{"formula": "tetragonal ScSnSe₂I", "sg": "#119", "case": "aluminum substitutional on tin (Al_Sn), substitution level 1/5", "xc": "DFT (PBE)", "lattice parameter along the a axis [Å]": 4.455, "c [Å]": 16.62, "mean distance between the dopant and its 6 nearest neighbours [Å]": 2.780, "ΔV/V (per-atom volumes) [%]": -3.633}
{"formula": "α-Fe", "case": "silver on a lattice site (Ag_Fe), substitution level 1/32", "xc": "DFT (PBE)", "lattice parameter along the a axis [Å]": 2.856, "mean distance between the dopant and its 8 nearest neighbours [Å]": 2.556, "ΔV/V (per-atom volumes) [%]": 2.769}
{"formula": "trigonal In₃Ga₂Al₃N₈", "sg": "#156", "case": "cadmium substitutional on gallium (Cd_Ga) (site 2 of 2), substitution level 1/6", "xc": "r2SCAN meta-GGA", "lattice parameter along the a axis [Å]": 3.298, "c [Å]": 21.61, "mean distance between the dopant and its 4 nearest neighbours [Å]": 2.222, "ΔV/V (per-atom volumes) [%]": 1.343}
{"formula": "trigonal ZrPtSSe₃", "sg": "#156", "xc": "rev-vdW-DF2", "lattice parameter along the a axis [Å]": 3.705, "c [Å]": 11.26}
{"formula": "Ti2GeSi3", "sg": "P2", "case": "Nb substituting for Ti (next to 2 Ge and 8 Si), 6.25% Nb", "xc": "DFT (PBEsol)", "lattice parameter along the a axis [Å]": 4.824, "lattice parameter b [Å]": 8.284, "c [Å]": 4.909, "mean distance between the dopant and its 10 nearest neighbours [Å]": 2.710, "ΔV/V (per-atom volumes) [%]": 0.282}
{"formula": "Mo6TlSe8", "sg": "R-3", "xc": "DFT (PBEsol)", "lattice parameter along the a axis [Å]": 9.475, "c [Å]": 12.11}
{"formula": "Zn6S5Se", "sg": "P3m1", "case": "In substituting for Zn (site 5 of 6), 1 in 18", "xc": "DFT (PBEsol)", "lattice parameter along the a axis [Å]": 3.846, "c [Å]": 18.97, "mean distance between the dopant and its 4 nearest neighbours [Å]": 2.628, "ΔV/V (per-atom volumes) [%]": 2.700}
{"formula": "orthorhombic CoNiAs₂", "sg": "#51", "xc": "DFT (PBEsol)", "lattice parameter along the a axis [Å]": 4.944, "lattice parameter b [Å]": 3.570, "c [Å]": 6.167, "crystallographic density D_x [g/cm³]": 8.160, "nearest-neighbor distance averaged over all atoms [Å]": 2.387, "mean As–neighbor distance (6 nearest neighbors) [Å]": 2.401}